First-principles data

r2SCAN meta-GGA run on Ag2TcF6 in P42/mnm (remark: the magnetic order is undecided) finished: magnetization M = 0.3 Bohr magnetons per atom
r2SCAN+U run on CrRuF7 in P21/m finished: magnetization M = 0.0 Bohr magnetons per atom
r2SCAN meta-GGA run on Ni5Sb in R32 (remark: the magnetic order is undecided) finished: magnetization M = 0.0 Bohr magnetons per atom
r2SCAN meta-GGA run on Ac2ZnHfO6 in I4/m finished: magnetization M = 0.0 Bohr magnetons per atom
r2SCAN+rVV10 run on K2CuFeCl6 in P4/mnc finished: magnetization M = 0.0 Bohr magnetons per atom
r2SCAN meta-GGA run on L12 LuGa3 finished: magnetization M = 0.0 Bohr magnetons per atom
r2SCAN meta-GGA run on LiAgMnTe2 in Fdd2 finished: magnetization M = 0.0 Bohr magnetons per atom
r2SCAN meta-GGA run on AuPb2 in Pnma finished: magnetization M = 0.0 Bohr magnetons per atom